DFT results

We ran PBE0-D3(BJ) on the gas-phase reaction La(iPr-amd)3 + H2O → La(OH)(iPr-amd)2 + HiPr-amd (iPr-amd: N,N'-diisopropylacetamidinato) and found that its absolute wavenumber of the transition state's imaginary normal mode is 509 cm⁻¹, its transition-state O-H bond length (bond being broken) is 1.145 Å, its transition-state La-N bond length (bond being broken) is 3.009 Å, its interatomic distance between nitrogen and hydrogen in the transition state, for the bond that forms is 1.354 Å and its interatomic distance between lanthanum and oxygen in the transition state, for the bond that forms is 2.472 Å.

We ran PBE0-D3(BJ) on the gas-phase reaction SiCl3(StBu) → SiCl3(SH) + Me2C=CH2 and found that its absolute wavenumber of the transition state's imaginary normal mode is 631 cm⁻¹, its transition-state C-H bond length (bond being broken) is 1.172 Å, its transition-state S-C bond length (bond being broken) is 3.046 Å and its interatomic distance between sulfur and hydrogen in the transition state, for the bond that forms is 2.103 Å.

We ran PBE0-D3(BJ) on the gas-phase reaction AsH2(NiPr2) → AsH2(NHiPr) + propene and found that its absolute wavenumber of the transition state's imaginary normal mode is 1112 cm⁻¹, its transition-state C-H bond length (bond being broken) is 1.679 Å, its transition-state N-C bond length (bond being broken) is 1.623 Å and its interatomic distance between nitrogen and hydrogen in the transition state, for the bond that forms is 1.145 Å.

When the gas-phase reaction TiEtCl3 → TiHCl3 + C2H4 is calculated with PBE0-D3(BJ), the absolute wavenumber of the transition state's imaginary normal mode is 100 cm⁻¹, the transition-state C-H bond length (bond being broken) is 1.982 Å, the transition-state Ti-C bond length (bond being broken) is 2.562 Å and the interatomic distance between titanium and hydrogen in the transition state, for the bond that forms is 1.666 Å.

When the gas-phase reaction AlH2(iPr-amd) → AlH2(CH3) + CH3CH(CH3)NC(CH3)NCHCH3 (iPr-amd: N,N'-diisopropylacetamidinate) is calculated with PBE0-D3(BJ) (remark: a bond opens before this saddle, over an unknown barrier), the imaginary-mode wavenumber at the first-order saddle point, sign dropped is 441 cm⁻¹, the dTS(C–C) of the breaking bond is 2.134 Å, the breaking Al-N bond distance at the TS is 3.137 Å and the Al-C separation at the saddle point for the nascent bond is 2.111 Å.

We ran PBE0-D3(BJ) on the gas-phase reaction InH2(vinyl) → InH + C2H4 and found that its absolute wavenumber of the transition state's imaginary normal mode is 1218 cm⁻¹, its transition-state In-H bond length (bond being broken) is 1.710 Å, its transition-state In-C bond length (bond being broken) is 2.385 Å and its interatomic distance between carbon and hydrogen in the transition state, for the bond that forms is 1.780 Å.

We ran PBE0-D3(BJ) on the gas-phase reaction Si(iPr)(OMe)3 → SiH(OMe)3 + propene and found that its absolute wavenumber of the transition state's imaginary normal mode is 617 cm⁻¹, its transition-state C-H bond length (bond being broken) is 1.743 Å, its transition-state Si-C bond length (bond being broken) is 2.159 Å and its interatomic distance between silicon and hydrogen in the transition state, for the bond that forms is 1.594 Å.

When the gas-phase reaction Ge(OEt)2 → GeH(OEt) + MeCHO is calculated with ωB97M-V, the absolute wavenumber of the transition state's imaginary normal mode is 323 cm⁻¹, the transition-state C-H bond length (bond being broken) is 1.899 Å, the transition-state Ge-O bond length (bond being broken) is 2.118 Å and the interatomic distance between germanium and hydrogen in the transition state, for the bond that forms is 1.648 Å.

When the gas-phase reaction GeCl3(NEt2) → GeHCl3 + EtN=CHMe is calculated with PBE0-D3(BJ), the absolute wavenumber of the transition state's imaginary normal mode is 891 cm⁻¹, the transition-state C-H bond length (bond being broken) is 1.767 Å, the transition-state Ge-N bond length (bond being broken) is 1.918 Å and the interatomic distance between germanium and hydrogen in the transition state, for the bond that forms is 1.721 Å.

When the gas-phase reaction GaH2(OMe) → GaH3 + HCHO is calculated with PBE0-D3(BJ), the absolute wavenumber of the transition state's imaginary normal mode is 237 cm⁻¹, the transition-state C-H bond length (bond being broken) is 1.991 Å, the transition-state Ga-O bond length (bond being broken) is 2.175 Å and the interatomic distance between gallium and hydrogen in the transition state, for the bond that forms is 1.621 Å.

We ran PBE0-D3(BJ) on the gas-phase reaction InH2(SMe) → InH + MeSH and found that its absolute wavenumber of the transition state's imaginary normal mode is 961 cm⁻¹, its transition-state In-H bond length (bond being broken) is 1.751 Å, its transition-state In-S bond length (bond being broken) is 2.681 Å and its interatomic distance between sulfur and hydrogen in the transition state, for the bond that forms is 1.957 Å.

When the gas-phase reaction Ti(NEtMe)4 → TiH(NEtMe)3 + MeN=CHMe is calculated with PBE0-D3(BJ), the absolute wavenumber of the transition state's imaginary normal mode is 122 cm⁻¹, the transition-state C-H bond length (bond being broken) is 2.092 Å, the transition-state Ti-N bond length (bond being broken) is 2.481 Å and the interatomic distance between titanium and hydrogen in the transition state, for the bond that forms is 1.782 Å.